DFT results

CuAu-ordered GaAlN2 (space group P-4m2), neutral Ga vacancy, 32-atom cell, from the pure elements
functional: GGA-PBEsol
remark: doubtful: it includes the strain energy of another functional's geometry
defect formation enthalpy ΔH_f: 7.62 eV